1. β-Si3N4 in P63/m, Y on Si's site, charge -2, spin 1/2, about Cs symmetry, nucleus: Si with 4 N at 1.70 to 1.74 Å, 5.29 Å from the atom with the most spin, mean of 2 alike: DFT-HSE06 (remark: this charge is never the stable one; the isotropic part lacks core polarization) eigenvalue of A(²⁹Si) closest to zero -8.47 MHz, intermediate-magnitude principal value of the ²⁹Si hyperfine tensor -8.89 MHz, silicon-29 hyperfine interaction along the principal axis of strongest coupling -11.0 MHz
2. a-SiCN:H with 21 at.% H (modeled as Si₄₆N₃₂C₂₆H₂₈), reaction Si-C + HF → Si-F + H-C of one molecule with one Si-C bond, at one 1.91 Å bond picked for a low product, with the attacked Si bonded to 2 N and 2 C, and the leaving C to 1 H and 3 Si at angles of 84°, 114° and 122° to the bond: r²SCAN+rVV10 (remark: barely checked against measurements; the glass is a bond-switching model; this glass's gap and easiest reactions may be those of defects; probably about 0.2 eV too low, to judge by coupled cluster on molecules) transition state energy E_TS (referenced to the free gas and pristine glass) 0.64 eV, barrier height from the molecule's lowest-energy configuration adjacent to the bond 1.33 eV
3. gaseous GaF3(NCMe)⁺, doublet, cation of: (acetonitrile)trifluorogallium: ωB97X-D3(BJ) Hirshfeld atomic charge of Ga 0.83 e, minimum Hirshfeld atomic charge q(F) -0.24 e, most positive fluorine Hirshfeld atomic charge -0.04 e, Hirshfeld charge on the acetonitrile ligand 0.49 e, unpaired spin population on gallium from Hirshfeld analysis -0.01, lowest integrated spin density on a single F atom (Hirshfeld partitioning) 0.00
4. IGZO (InGaZnO₄) in P2/m, Li_{Zn} defect, Ga and Zn ordered in rows, charge 0, spin 1/2, about C1 symmetry, nucleus: In with 6 O at 2.14 to 2.26 Å, 3.11 Å from the atom with the most spin: r²SCAN on HSE06 geometries e²Qq/h of ¹¹⁵In 200 MHz, Voronoi atomic spin population ρ -0.003 electrons
5. IrAl in Pm3̄m, interstitial O diffusion, at the highest saddle for diffusion in three dimensions, O next to 2 Al and 1 Ir: DFT-r2SCAN (remark: the real crystal is probably full of vacancies, unlike this ideal one) shortest O-Al interatomic distance 1.73 angstrom, shortest O-Ir interatomic distance 2.12 angstrom, distance between the O atom and the closest Al site of the perfect lattice 1.55 angstrom, jump length λ of the oxygen atom 1.17 angstrom
6. breaking of the Zr-O bond in a cluster model of ZrO₂, ZrF₃-OZr(OH)₃, on reaction with HF₂⁻ in the aqueous phase, 3 further explicit waters, etchant at 1 mol/L, a path on which the metal first binds the new group: ωB97M-V/C-PCM//B3LYP-D4 (remark: this method missed its lab check; includes the metal's uptake of water; the metal may hold too few waters; forms with a further bridge, which can be much lower, were left out) IM3 free energy (ΔG) measured from the separate reactants at 25 °C with a new group other than water attached to the metal before bond cleavage -234.6 kJ/mol, fourth transition-state free energy with respect to infinitely separated reactants (zirconium–oxygen bond cleavage, 25 °C) -188.3 kJ/mol, ΔG of the product complex vs. separated reactants (25 °C) -222.7 kJ/mol
7. H-covered Si(001)-2×1, strained by −3.0% in its plane, reaction Si2H6(g) + H* → SiH3* + SiH4(g) (exchange with a surface group; the molecule's Si atom gives one of its own H atoms to the leaving group, and takes the surface's) at a surface Si atom, 2.22 nm² cell: ωB97M-V//r²SCAN+rVV10 with a CCSD(T) cluster correction (remark: not checked against measurements) E_a from the adsorbed state 1.98 eV, ΔE‡ measured from the infinitely separated reactants 1.56 eV, ΔE‡_rev (adsorbed products) 2.08 eV, overall energy barrier including desorption (largest rise from any state to a later one) 1.98 eV
8. non-crystalline In–Ga–Zn oxide with [In]:[Ga]:[Zn] = 2:2:1, O atom (bonded to 2 In and 1 Ga at 1.85 to 2.17 Å), defect-free, quenched sample 4: r²SCAN with semicore states (remark: such values missed their lab check; a learned potential made the glass) ¹⁷O quadrupole coupling C_Q (eQV_zz/h) 5.17 MHz
9. non-crystalline In–Ga–Zn oxide with [In]:[Ga]:[Zn] = 1:3:2, O atom (bonded to 1 Ga and 3 Zn; 1.96 Å from the defect) at an O vacancy holding one H (charge -1; as H on metal; the missing O was bonded to 1 In, 1 Ga and 2 Zn; nearest metals Ga at 1.5 Å, Zn at 1.9 Å, Zn at 2.6 Å, In at 2.7 Å and Ga at 3.6 Å): LAK on r²SCAN geometries (remark: such values missed their lab check; a learned potential made the glass; it may ionize in a larger cell; metals trap two of the electrons, and in HSE06 such forms are almost never as stable as charge +1) ¹⁷O quadrupole coupling C_Q (eQV_zz/h) 3.13 MHz
10. bare IrO2(110), etch step ClF3(g) → ClF (near the surface, with no covalent bond to it) + 2 F (each on 1 Ir) (ClF3 breaking its Cl-F bond), 1.20 nm² cell: r²SCAN+rVV10 (remark: a structure isn't fully relaxed) ZPE correction to the reaction energy (separated reactants → product) 0.03 eV
11. Al₄Ca in I4/mmm, jump of one host Al atom into a neighboring Al vacancy, 2.55 Å jump with fractional vector 0, 0, 0.23, from the 4e Al site to an equivalent one: DFT-PBEsol (remark: not checked against measurements) migration barrier 0.05 eV
12. Si-doped rutile TiO₂ (1 Si replacing Ti in 8 formula units), (110) film at +2% biaxial strain, space group C2, the ideal rutile cell's axes a ≤ b, single domain at 0 K and fixed strain: r²SCAN+rVV10 with PBEsol's Born charges and ε∞ (remark: this method missed its lab check; functionals disagree on how polar it is; for one orientation of the dopants; the cell is polar, so this may be a frozen ferroelectric's response; undoped rutile TiO2 comes out much too soft) minimum eigenvalue of the total (electronic + ionic) dielectric tensor 99.7, second-largest eigenvalue of the total (electronic + ionic) dielectric tensor 121, largest principal zero-frequency dielectric constant 330
13. the gas-phase dissociative electron attachment e⁻ + WSF2 → WSF⁻ + F: PBE0-D3(BJ)//ωB97X-D3(BJ) (remark: not checked against measurements; a ground state's spin is unsure) thermodynamic threshold energy at 0 K 4.06 eV
14. asymmetric 33.6° grain boundary (-2 -13 5)/(-3 -3 2) (Σ33) in fcc Cu: r²SCAN + Landauer transport (remark: this method missed its lab check) RA 0.206 fΩ m², average electron reflection coefficient, incident from the (2̄ 1̄3 5) grain 19.9 %, average electron reflection coefficient, incident from the (3̄ 3̄ 2) grain 17.8 %, Landauer conductance per unit cross-sectional area 0.9168 ×10¹⁵ S/m²
15. dissociation of adsorbed CH₃CNCH₃ to adsorbed CH₃NCCH₂ and H on Sc/Si-terminated ScSi(010) (unit cell with c < a < b): harmonic transition-state theory on optB88-vdW//rev-vdW-DF2 (remark: the same calculation in rev-vdW-DF2 missed its lab check on barriers) log10 of the reverse reaction rate per site in s⁻¹ at unit coverages and 300 °C 3.5
16. gaseous GeF3(OH): PBE0-D3(BJ) dipole moment 2.23 D, HOMO energy level -10.77 eV, computed frontier orbital energy gap 9.09 eV, ZPVE 54.9 kJ/mol, entropy at 298 K and standard pressure 338 J/(mol K), wavenumber of the strongest IR-active mode in the harmonic approximation 796 cm-1
17. bare (110) face of tungsten, HfCl4 adsorbed on a full inhibitor layer of trimethoxy(propyl)silane (bound by Si(nPr)(OMe)3 → SiC5H13O2* + CH2O* + ½ H2; 2.0 per nm²), 1.48 nm² cell: optB88-vdW//r²SCAN+rVV10 (remark: not checked against measurements) E_ads of the molecule (negative = bound) -1.96 eV
18. NH₂ adsorbed on an amorphous SiO₂ surface with 2.1 –OTMS and 2.1 OH per nm², coverage 0.69 per nm², intact: r²SCAN+rVV10 (remark: distant slab atoms move, so it may depend on the cell's size; one small patch, and a learned potential made the glass; the surface is metastable, as it has a lower form; at best metastable, as a reacted form is lower in r2SCAN+rVV10) Q_Bader(adsorbate), net 0.03 e, shift in the local vacuum level above the surface upon adsorption -0.20 eV, absolute Hirshfeld spin moment of the adsorbate 0.93 μ_B
19. a-InZnO (In:Zn = 1:3), O atom (bonded to 3 In and 1 Zn; to 3 In and 2 Zn without the defect; 2.68 Å from the defect) at an O vacancy holding two H (charge 0; as two H on metals; the missing O was bonded to 3 In and 1 Zn; nearest metals In at 2.1 Å, Zn at 2.1 Å, In at 2.2 Å, In at 2.6 Å and Zn at 2.9 Å): LAK on r²SCAN geometries (remark: such values missed their lab check; a learned potential made the glass) ¹⁷O quadrupole coupling C_Q (eQV_zz/h) 4.83 MHz
20. Ru(0001) with 6.0 Cl per nm² on its terrace, etch step *RuOCl + *Cl → RuOCl2(g) (the Ru is an adatom, and takes Cl from the terrace), 1.01 nm² cell: rev-vdW-DF2//r²SCAN+rVV10 (remark: not checked against measurements; a higher saddle may lie on the way; its electronic state is in doubt; the saddle may be that of another motion) kinetic barrier 0.25 eV
21. CH₃CHCH(a) → CH₃CCH(a) + H(a) on the Mo(321) facet: RPBE//rev-vdW-DF2 (remark: not checked against measurements) ΔE_rxn (species adsorbed separately) -1.27 eV
22. wurtzite AlN with Zn on 16.7% of the cation sites and Si on 16.7% of the cation sites, (0001) film at +1% biaxial strain, one quasi-random Al32Zn8Si8N48 cell, single domain: DFT-PBEsol (remark: the same calculation in r2SCAN+rVV10 missed its lab check) effective piezoelectric coefficient d33,f of a clamped film along the film normal 4.29 pm/V
23. pair of neutral Ag and Ir atoms in vacuum, lowest electronic state found, head-on collision, by centre-of-mass energy: scalar-relativistic PBE0 (remark: not checked against measurements; lacks spin-orbit coupling, which matters here) r_min at 1 eV 2.014 angstrom, r_min at 3 eV 1.912 angstrom, r_min at 10 eV 1.720 angstrom, r_min at 30 eV 1.487 angstrom, r_min at 100 eV 1.217 angstrom
24. zirconium nitride (ZrN) in Fm3̄m, in shear on (111) along [11-2], other stresses relaxed: DFT-r2SCAN strain perpendicular to the slip plane at a shear strain of 21% 4.1 %, strain perpendicular to the slip plane at a shear strain of 24.5% 5.4 %